DFT results

r2SCAN run on CaB2C6 (P6/mmm) finished: bulk modulus B = 141 GPa
r2SCAN run on Tc2Co3Ga (Cmmm) finished: density = 9.67 g/cc, formation energy ΔE_cp relative to the most competing phases = 133 meV per atom, cohesive energy E_c = 4.90 eV atom⁻¹, density of states at the Fermi energy = 0.41 per eV per atom
r2SCAN run on Sc3GeSe2 (Immm), (001) slab finished: workfunction = 2.94 eV
r2SCAN+rVV10 run on LiCe3S6 (Cmc2_1) (remark: the magnetic order is undecided) finished: total magnetic moment per atom = 0.00 μB/atom
r2SCAN run on SrGd2O4 (Pnma), interstitial F finished: change in total magnetization of the cell upon insertion of one F atom = 1 μB
r2SCAN+U run on CeMn2Ge4O12 (P4/nbm), F in an interstitial position (remark: may include the filling of a band) finished: F–host binding energy for a single guest atom = 1.83 eV
r2SCAN run on V12Ga3C8 (P6_3/mcm) finished: density = 6.16 g/cc, cohesive energy E_c = 6.09 eV atom⁻¹, density of states at the Fermi energy = 0.492 per eV per atom
r2SCAN+rVV10 run on ScIrSb (F-43m) finished: total magnetic moment per atom = 0.00 μB/atom
r2SCAN run on Sr3Pd2Sb3 (Cmcm) finished: ΔE_f = -1.03 eV atom⁻¹
r2SCAN+rVV10 run on Ca3Ga2N4 (C2/c), (101) slab, against: water finished: E_vac − E_VBM (semilocal DFT) = 3.25 eV, semilocal electron affinity χ = E_vac − E_C = 0.69 eV
r2SCAN run on Zr4RuPd (P4/mmm), (001) slab finished: r²SCAN adsorption energy of H = -0.863 eV
a learned potential (on structures that it relaxed and DFT didn't) run on Sc5As4Te (Immm), ion: H, by: interstitial, directions: 1 finished: MLFF-predicted migration energy E_m of H_i along the easiest route = 0.33 eV
r2SCAN run on Na2Mg5InSn2 (I4/mmm), (001) slab finished: workfunction = 2.73 eV
r2SCAN+rVV10 run on TlGaTe2 (thallium gallium ditelluride) (I4/mcm) finished: hydrogenic donor binding energy = 2.8 meV, donor Bohr radius = 85.0 Å, static relative permittivity ε_r screening a point charge = 30.1
r2SCAN run on Ca4Ag3Sn (Pm) finished: ΔE_f = -0.42 eV atom⁻¹
r2SCAN+rVV10 run on Ag2CdGeS4 (Pmn21), (010) surface finished: semilocal electron affinity χ = E_vac − E_C = 4.63 eV, E_vac − E_VBM (semilocal DFT) = 5.69 eV